DFT results

We ran GGA-PBEsol on Pd4Co2Si3 [#38] (spins ferromagnetic) and found that its E_form is -0.62 eV/atom.